* a-InGaZnO4 at a low density of 4.75 g/cm³, O atom (of those within 4 Å) whose 1s level changes most at an O vacancy (charge +2): r2SCAN with half a core hole (remark: such values missed their lab check; a learned potential made the glass; some sites include a lasting rearrangement of the glass) photon energy at which the O K-edge absorption cross-section rises to 0.25 Mb (mean of 15 sites, 1 eV broadening, calibrated on the experimental ZnO peak) 531.59 eV, O K-edge XANES onset energy (minimum across 15 sites, 0.25 Mb cross-section criterion, 1 eV broadening, energy scale aligned with the measured ZnO peak) 529.96 eV, highest site-resolved O K-edge NEXAFS onset (15 sites, threshold of 0.25 Mb, spectra broadened by 1 eV and calibrated to the experimental peak of ZnO) 532.50 eV, 1σ(E_onset) for O K-edge absorption over 15 sites 0.70 eV, O K-edge XAS centroid (528–548 eV, 1 eV broadening, calibrated to the measured ZnO peak, averaged over 15 sites) 538.76 eV, lowest O K-edge XAS centroid among 15 sites (528–548 eV window, 1 eV broadening, aligned to the experimental peak of ZnO) 538.13 eV
* initially clean buckled-dimer Si(100)-p(2×2) with 13.5 F atoms added per nm², one impact of a neutral 25 eV Ar atom, incidence along the surface normal, impact parameter 0.72 Å with respect to F at height 1.0 Å and 1.81 Å with respect to Si at depth 0.2 Å, surface temperature 0 K, depth counted downward from the top host atom: r2SCAN molecular dynamics (remark: one trajectory, not a mean) increase in potential energy at t = 41 fs 8.26 eV, increase in potential energy at t = 55.1 fs 10.55 eV, increase in potential energy at t = 105 fs 16.98 eV, increase in potential energy at t = 158.2 fs 13.61 eV, increase in potential energy at t = 185.2 fs 13.35 eV, increase in potential energy at t = 238.8 fs 11.40 eV
* gaseous Sn(nBu)Cl3, name: butyltrichlorotin: ωB97X-D3(BJ) Hirshfeld charge on Sn 0.54 e, Hirshfeld charge on the butyl ligand 0.03 e, partial charge per Cl atom (Hirshfeld) -0.19 e
* pair of neutral Al and Cu atoms in vacuum, lowest of the calculated electronic states: scalar-relativistic r2SCAN energy separation of the two lowest-lying electronic configurations found at an internuclear distance of 1.1 Å 0.34 eV, energy separation of the two lowest-lying electronic configurations found at an internuclear distance of 1.2 Å 0.64 eV, energy separation of the two lowest-lying electronic configurations found at an internuclear distance of 1.3 Å 0.35 eV, energy separation of the two lowest-lying electronic configurations found at an internuclear distance of 1.4 Å 0.11 eV, energy separation of the two lowest-lying electronic configurations found at an internuclear distance of 1.5 Å 0.10 eV, energy separation of the two lowest-lying electronic configurations found at an internuclear distance of 1.6 Å 0.29 eV
* amorphous 4:2:3 indium-gallium-zinc oxide, O atom (neighbours In at 2.10 Å (which has 5 O), Zn at 2.13 Å (4 O), In at 2.13 Å (6 O), In at 2.17 Å (5 O)), undefected host, quenched structure no. 3: HSE06 ΔSCF on r2SCAN geometries (remark: not checked against measurements; a learned potential made the glass) O 1s chemical shift in binding energy, referenced to the average of all O sites in the defect-free film -0.08 eV
* pristine W(110), reaction [C2H5O]* + MoCl5 → Cl* + [C2H5O]MoCl4* at a full inhibitor layer of ethanol (bound by EtOH → C2H5O* + ½ H2; 6.7 per nm²), less one molecule per cell,, A = 1.48 nm², P = 10 Pa: transition-state theory on optB88-vdW//r2SCAN+rVV10 (remark: not checked against measurements; each molecule is taken to wait as the bound ion; from a constrained structure, not a true saddle; the adsorbed precursor is ionized, so this holds only at about one per cell; the reference layer relaxed to a lower form; the separated products may be too high; the top may be a constrained point on the way into the layer; with estimated vibrations) log10(net TOF / s⁻¹) at 250 °C, without competing reactions 1.7, log10(net TOF / s⁻¹) at 400 °C, without competing reactions 3.7, log10(net TOF / s⁻¹) at 550 °C, without competing reactions 2.4
* gaseous SnMeF3, name: trifluoro(methyl)tin: binary-encounter-Bethe (BEB) theory on Hartree-Fock orbitals with an ωB97M-V threshold (remark: not checked against measurements) Maxwell-averaged electron ionisation rate coefficient ⟨σv⟩ at Te = 2 eV 2.9e-17 m³/s, Maxwell-averaged electron ionisation rate coefficient ⟨σv⟩ at Te = 3 eV 4.2e-16 m³/s, Maxwell-averaged electron ionisation rate coefficient ⟨σv⟩ at Te = 5 eV 4.6e-15 m³/s, Maxwell-averaged electron ionisation rate coefficient ⟨σv⟩ at Te = 10 eV 3.6e-14 m³/s
* amorphous form of HfF4, reaction Hf* + F* + SiBr4(g) → HfBr* + SiFBr3(g) at a top Hf atom (originally bonded to 6 F), surface unit cell of 1.39 nm²: ωB97M-V//r2SCAN+rVV10 (remark: not checked against measurements; one site of one small amorphous model) reaction energy ΔE for taking up the ligand -0.37 eV
* gas-phase protolysis Cu(iPr-amd) + HCOOH → Cu(HCOO) + HiPr-amd, HiPr-amd: N,N'-diisopropylacetamidine, iPr-amd: N,N'-diisopropylacetamidinate: PW6B95-D3(BJ)//ωB97X-D3(BJ) (remark: the same calculation in ωB97M-V missed its lab check on transition metals' reaction enthalpies) H(products) − H(reactants) at 298 K -27.5 kJ mol⁻¹
* bare RuAl(110) surface, O atom (bonded to C and Al, and to Al of the surface) of intact adsorbed AlMe2(OiPr), at a coverage of 1.00/nm²: r2SCAN ΔSCF on r2SCAN+rVV10 geometries (remark: its lab check passed, but had no case like this; at best metastable, as a reacted form is lower) BE(O 1s) relative to the Fermi edge with single-line experimental calibration 531.53 eV
* monoclinic hafnium oxide, F-vacancy pair (F_O–V_O), O sites with 4 Hf ligands, mean bond length 2.20 Å, and 3 Hf ligands, mean bond length 2.08 Å, net spin moment 0 μB when the charge is -1 and 1 μB when it is -2: HISS (remark: this method missed its lab check) (−/2−) double acceptor level above the valence band 6.37 eV, (−/2−) double acceptor level below the conduction band 0.21 eV
* α-cristobalite SiO2 cut along the (101) plane and hydroxylated to 4.9 Q³ Si–OH groups per nm², etch step (*NH)(*O)2SiF + CH3F(g) → (*NH)(*O)SiF2 + *OCH3 (CH3F breaking the Si-O back bond; NH in place of one of the site's O neighbours), 1.63 nm² supercell: r2SCAN+rVV10 (remark: charges from the smooth valence density) combined Bader charge at the saddle point of the atoms originally in the gas phase -0.14 e, combined Bader charge of the atoms originally in the gas phase, with the products still adsorbed -0.27 e
* corundum (alumina), Al-site Ga (Ga_Al), charge -1, spin 1/2, about C3 symmetry, nucleus: O with 4 Al at 1.86 to 1.99 Å, 3.2 Å from the atom with the most spin, mean of 3 alike: r2SCAN on HSE06 geometries (remark: this charge is never the stable one; in a test radical the isotropic part was over 25% off the all-electron value) ¹⁷O Fermi contact term -8.70 MHz, axial component of the ¹⁷O hyperfine tensor, (A∥ − A_iso)/2 -0.67 MHz
* layered hexagonal (held flat) GaN with Mg on 12.5% of the cation sites and Ti on 12.5% of the cation sites, stress-free, one quasi-random Ga36Mg6Ti6N48 cell: DFT-r2SCAN (remark: not checked against measurements) lattice parameter a 3.360 Å, cell length c 4.591 Å
* a rearranged form of amorphous Ta2O5 with OH, after adsorbing 6.3 HF per nm², 1.27 nm² cell: r2SCAN+rVV10 (remark: a rebuilt layer, which a real surface needn't reach; one patch of a glass that a learned potential made) ⟨q_Bader⟩, added F, CN_Ta = 1 -0.71 e, average F-Ta distance for added F with 1 bonded Ta neighbors 1.941 Å
* gas-phase dissociation EtSH → C2H5 + SH, parent molecule: ethanethiol: r2SCAN-D4//ωB97X-D3(BJ) (remark: not checked against measurements) bond cleavage energy at 0 K 2.88 eV
* gas-phase ion-pair formation e⁻ + SiH2Me2 → SiHMe2⁺ + H⁻ + e⁻: B2GP-PLYP-D3(BJ)//ωB97X-D3(BJ) (remark: not checked against measurements) Eth (thermochemical, 0 K) 10.04 eV
* aqueous equilibrium [MoO3(OH)]⁻ + C4H6O6 ⇌ [MoO2(C4H4O6)(OH)(H2O)]⁻, ligand, in any protonation state: L-tartrate: r2SCAN-D4/SMD//B3LYP-D4 with 12 explicit outer waters (remark: not checked against measurements, and ωB97M-V/SMD's mean absolute error on binding constants is 1.8 log units) log_10 K (25 °C) 1.1
* one Ru atom on a perfect, vacancy-free 1H-NbS2 ML sheet (freestanding), adatom at its binding site: rev-vdW-DF2 (remark: the same calculation in r2SCAN+rVV10 missed its lab check) atom-to-midplane distance of the sheet 1.80 Å
* the gas-phase dissociation TaCl2(OEt) → TaCl(OEt) + Cl: r2SCAN-D4//ωB97X-D3(BJ) (remark: not checked against measurements; a ground state's spin is unsure) bond cleavage energy at 0 K 4.82 eV
* Al2O3 on the cation-terminated (001) face of In0.5Ga0.5As, In atom (bonded to 3 As at 2.67 to 2.72 Å and 1 In at 3.08 Å; 2.2 Å from the defect's centre; 6.1 Å into the In0.5Ga0.5As from the interface) at an As vacancy (charge +1; 4.8 Å into the In0.5Ga0.5As from the interface) in a stack: r2SCAN ΔSCF on HSE06 geometries (remark: atoms' shifts narrowly missed their lab check; one small model of the interface; the alloy is an ordered stand-in) EB(In 3d, with defect) − EB(In 3d, same atom without defect) 0.17 eV
* HN(CH3)2 on the Mo/Si-terminated (110) surface of tetragonal MoSi2: rev-vdW-DF2 change in zero-point vibrational energy (ZPVE) upon adsorption 0.08 eV, q_Bader(ads) 0.04 e, work-function difference between the surface with and without the adsorbate, one adsorbate per 1.25 nm² -0.70 eV, largest harmonic frequency of the adsorbed species 3328 cm-1
* tetragonal P42/nmc HfO2 with Co substituting 3.12% of the cation sites and charge-compensating vacancies on 1.56% of the O sites, 0 GPa, Hf31CoO63 quasirandom supercell, single configuration: DFT (LDA) (remark: not checked against measurements) calculated band gap (counting any defect levels) 0.77 eV
* amorphous 1:2:1 indium-gallium-zinc oxide, O atom (bonded to 2 In and 1 Ga; 3.66 Å from the defect) at interstitial H (charge -1; as H on metal; nearest metals Zn at 1.7 Å, Ga at 1.9 Å, Zn at 2.6 Å, Ga at 2.9 Å and In at 3.0 Å): LAK on r2SCAN geometries (remark: such values missed their lab check; a learned potential made the glass; usually not the lowest form at this charge; includes a lasting rearrangement of the glass) nuclear quadrupole coupling constant C_Q of ¹⁷O 4.58 MHz
* gas-phase dissociation Ta(NtBu)(NEt2)3⁻ → Ta(NEt2)3 + NtBu⁻: ωB97M-V//ωB97X-D3(BJ) (remark: not checked against measurements; the ion is at best metastable) 0 K dissociation energy 5.64 eV
* gas-phase dissociative ionization e⁻ + SiPhF2 → SiF2⁺ + Ph + 2 e⁻: PBE0-D3(BJ)//ωB97X-D3(BJ) (remark: not checked against measurements) Eth (thermochemical, 0 K) 12.93 eV
* pair of neutral Ne and Zn atoms in vacuum, lowest potential curve found, separated-atom asymptote set to zero: scalar-relativistic MP2 (remark: not checked against measurements) interaction potential at an internuclear distance of 0.45 Å 808.3 eV, interaction potential at an internuclear distance of 0.5 Å 591.5 eV, interaction potential at an internuclear distance of 0.6 Å 338.2 eV, interaction potential at an internuclear distance of 0.7 Å 206.4 eV, interaction potential at an internuclear distance of 0.8 Å 129.4 eV, interaction potential at an internuclear distance of 0.9 Å 79.07 eV
* hafnium [P63/mmc], H_i diffusion, tunnelling ignored, direction of most rapid transport, little anisotropy, exposed to 1 bar of H2 gas, dilute limit assumed, formation of compounds disregarded: RPBE + harmonic transition-state theory on rescaled r2SCAN geometries and vibrations (remark: the same calculation in r2SCAN missed its lab check on activation energies; beyond the dilute limit, so only a formal value) base-10 logarithm of the permeability in atoms per meter per second at 100 °C 16.0
* molybdenum [Im-3m], [111] tensile test under a steady hydrostatic tensile preload of 2 GPa, otherwise free to deform, stress and strain zeroed after preloading: DFT-PBEsol (remark: not checked against measurements; in r2SCAN an instability sets in before the peak) theoretical tensile strength, taken at the first true-stress peak 31.1 GPa, engineering strain at the peak of the tensile stress–strain curve 22.5 %
* Pbcn-phase Hf0.5Zr0.5O2 with Lu and Ta substituting 3.12% and 3.12% of the cations, respectively, 0 GPa, Hf15Zr15LuTaO64 quasirandom supercell, single configuration: HSE06 on r2SCAN+rVV10 geometries (remark: not checked against measurements) HOMO energy relative to the polar Pca2_1 phase, anion-aligned -0.38 eV, CBO with respect to the polar Pca21 phase, aligned at the anions 0.17 eV
* α-arsenic telluride, As-site Ta (Ta_As), 4i Wyckoff site, 6 Te neighbours, mean distance 2.87 Å: DFT-HSE06 (remark: this charge state isn't settled) shortest Ta–Te separation, defect charge +2 2.61 Å, off-centre displacement of the Ta atom at charge +2 0.06 Å, shortest Ta–As separation, defect charge 0 2.69 Å, off-centre displacement of the Ta atom at charge 0 0.60 Å, shortest Ta–As separation, defect charge -1 2.68 Å, off-centre displacement of the Ta atom at charge -1 0.58 Å
* monoclinic ZrO2 [P21/c], vacancy of Zr, net spin 1 μB at charge -1 and 0 μB at charge -2, in a metastable form at charge -1: DD-r2SCAN (remark: one charge is never the lowest (negative U); such values missed their lab check) Franck–Condon shift dFC in charge state -1, from the geometry of charge state -2 1.58 eV, Huang–Rhys factor S for relaxation in charge state -1 from the geometry of charge state -2 51, effective phonon energy ħΩ in charge state -1, along the -1/-2 configuration coordinate 27 meV, Franck–Condon shift dFC in charge state -2, from the geometry of charge state -1 1.65 eV, Huang–Rhys factor S for relaxation in charge state -2 from the geometry of charge state -1 43, effective phonon energy ħΩ in charge state -2, along the -1/-2 configuration coordinate 34 meV